Computed values

| compound | space group | method | result |
|---|---|---|---|
| NbNi3P2 | Pm | r²SCAN | Nb-4d N(E_F) per eV per Nb atom 0.60; Ni-3d N(E_F) per eV per Ni atom 0.33; P-3p N(E_F) per eV per P atom 0.14 |
| Fe4Rh5Au | P4/mmm | r²SCAN | Fe-3d N(E_F) per eV per Fe atom 0.58; Rh-4d N(E_F) per eV per Rh atom 0.27; Au-5d N(E_F) per eV per Au atom 0.16 |
| Sc2NiRh | P4/mmm | r²SCAN | Sc-3d N(E_F) per eV per Sc atom 0.40; Ni-3d N(E_F) per eV per Ni atom 0.45; Rh-4d N(E_F) per eV per Rh atom 0.26 |
| Mo2CrRh9 | P4/mmm | r²SCAN | Mo-4d N(E_F) per eV per Mo atom 0.59; Cr-3d N(E_F) per eV per Cr atom 1.25; Rh-4d N(E_F) per eV per Rh atom 0.64 |
| Y5Co2Si | I4/mcm | r²SCAN | Y-4d N(E_F) per eV per Y atom 0.63; Co-3d N(E_F) per eV per Co atom 0.42; Si-3p N(E_F) per eV per Si atom 0.23 |
| Zr4Bi3 | I-43d | r²SCAN | Zr-4d N(E_F) per eV per Zr atom 1.09; Bi-6s N(E_F) per eV per Bi atom 0.019; Bi-6p N(E_F) per eV per Bi atom 0.15 |
| NiBiAs | Pmn2_1 | r²SCAN | Ni-3d N(E_F) per eV per Ni atom 0.52; Bi-6s N(E_F) per eV per Bi atom 0.054; Bi-6p N(E_F) per eV per Bi atom 0.32; As-4s N(E_F) per eV per As atom 0.052; As-4p N(E_F) per eV per As atom 0.41 |
| Ba8AgN2 | C2/m | r2SCAN+rVV10 | Ba-5d N(E_F) per eV per Ba atom 0.58; Ag-4d N(E_F) per eV per Ag atom 0.010; N-2p N(E_F) per eV per N atom 0.14 |
| Ba4CaAl5Sn | P-6m2 | r²SCAN | Ba-5d N(E_F) per eV per Ba atom 0.19; Ca-3d N(E_F) per eV per Ca atom 0.13; Al-3p N(E_F) per eV per Al atom 0.20; Sn-5s N(E_F) per eV per Sn atom 0.005; Sn-5p N(E_F) per eV per Sn atom 0.29 |
| CrPd6Sn | P4/mmm | r²SCAN | Cr-3d N(E_F) per eV per Cr atom 1.72; Pd-4d N(E_F) per eV per Pd atom 0.75; Sn-5s N(E_F) per eV per Sn atom 0.079; Sn-5p N(E_F) per eV per Sn atom 0.29 |
| Ca2NbIr3 | P63/mmc | r²SCAN | Ca-3d N(E_F) per eV per Ca atom 0.19; Nb-4d N(E_F) per eV per Nb atom 0.91; Ir-5d N(E_F) per eV per Ir atom 0.44 |
| IrCuZn3 | C2/m | r²SCAN | Ir-5d N(E_F) per eV per Ir atom 0.37; Cu-3d N(E_F) per eV per Cu atom 0.058; Zn-3d N(E_F) per eV per Zn atom 0.008 |
| Sc6Cu5Ge | Immm | r²SCAN | Sc-3d N(E_F) per eV per Sc atom 0.80; Cu-3d N(E_F) per eV per Cu atom 0.11; Ge-4s N(E_F) per eV per Ge atom 0.017; Ge-4p N(E_F) per eV per Ge atom 0.26 |
| LaRu2SiAs | I4mm | r²SCAN | La-5d N(E_F) per eV per La atom 0.65; La-4f N(E_F) per eV per La atom 0.082; Ru-4d N(E_F) per eV per Ru atom 0.46; Si-3p N(E_F) per eV per Si atom 0.15; As-4s N(E_F) per eV per As atom 0.018; As-4p N(E_F) per eV per As atom 0.19 |
| Sr2Ni3RhGe4 | P-4m2 | r²SCAN | Sr-4d N(E_F) per eV per Sr atom 0.39; Ni-3d N(E_F) per eV per Ni atom 0.49; Rh-4d N(E_F) per eV per Rh atom 0.57; Ge-4s N(E_F) per eV per Ge atom 0.033; Ge-4p N(E_F) per eV per Ge atom 0.39 |
| Hf2AuP | R-3m | r²SCAN | Hf-5d N(E_F) per eV per Hf atom 0.56; Au-5d N(E_F) per eV per Au atom 0.092; P-3p N(E_F) per eV per P atom 0.053 |
| Gd2Co12P7 | P-6 | r²SCAN | Gd-5d N(E_F) per eV per Gd atom 0.33; Gd-4f N(E_F) per eV per Gd atom 0.012; Co-3d N(E_F) per eV per Co atom 0.38; P-3p N(E_F) per eV per P atom 0.17 |
| Ti2MoMn3 | P4/mmm | r²SCAN | Ti-3d N(E_F) per eV per Ti atom 0.23; Mo-4d N(E_F) per eV per Mo atom 0.22; Mn-3d N(E_F) per eV per Mn atom 0.44 |
| AgCuSn2Te4 | Fmm2 | r2SCAN+rVV10 | Ag-4d N(E_F) per eV per Ag atom 0.033; Cu-3d N(E_F) per eV per Cu atom 0.13; Sn-5s N(E_F) per eV per Sn atom 0.11; Sn-5p N(E_F) per eV per Sn atom 0.14; Te-5s N(E_F) per eV per Te atom 0.015; Te-5p N(E_F) per eV per Te atom 0.21 |
| Y3ScZn | Cmcm | r²SCAN | Y-4d N(E_F) per eV per Y atom 1.05; Sc-3d N(E_F) per eV per Sc atom 0.88; Zn-3d N(E_F) per eV per Zn atom 0.016 |
| TaNbMo14 | Cmmm | r²SCAN | Ta-5d N(E_F) per eV per Ta atom 0.28; Nb-4d N(E_F) per eV per Nb atom 0.30; Mo-4d N(E_F) per eV per Mo atom 0.43 |
| Ba2Zn | I4/mmm | r2SCAN+rVV10 | Ba-5d N(E_F) per eV per Ba atom 1.12; Zn-3d N(E_F) per eV per Zn atom 0.009 |
| Sc2RhGa | P4/mmm | r²SCAN | Sc-3d N(E_F) per eV per Sc atom 0.49; Rh-4d N(E_F) per eV per Rh atom 0.47; Ga-4s N(E_F) per eV per Ga atom 0.041; Ga-4p N(E_F) per eV per Ga atom 0.29 |
| SrLa5Se6 | C2/m | r2SCAN+rVV10 | Sr-4d N(E_F) per eV per Sr atom 0.30; La-5d N(E_F) per eV per La atom 0.84; La-4f N(E_F) per eV per La atom 0.19; Se-4p N(E_F) per eV per Se atom 0.058 |